crystal & space group & case & method & result \\
\hline
ZrMnPt$_2$ & I$\bar{4}$m2, tetragonal & - & GGA-PBEsol & polycrystalline longitudinal elastic wave velocity v$_l$ 4.632 km/s; S-wave velocity of the polycrystalline material 2.355 km/s; θ$_D$ from elastic constants 313.3 K \\
YHfIr$_2$ & P4/mmm, tetragonal & - & WC & N(E) within ~0.2 eV of E$_F$ 0.638 states/eV per atom; Fermi-surface average of v$_F$ 3.689 10⁵ m/s \\
Sr$_3$CaZr$_4$O$_{12}$ & Pm, monoclinic & - & PET-MAD-S 1.6 (machine-learned potential) & enthalpy of mixing ΔH$_{mix}$ from the Pnma end members SrZrO$_3$ and CaZrO$_3$ 6.723 meV/atom \\
TaVO5 & Pnma & Pb substituting for V, 1 in 4 & PBE0 & calculated maximum gap around the Fermi energy 3.011 eV; calculated E$_{gap}$ (HOMO-LUMO) 3.011 eV; M$_{tot}$ per cell 1 Bohr magnetons; maximum spin magnetic moment on a single atom 0.794 Bohr magnetons \\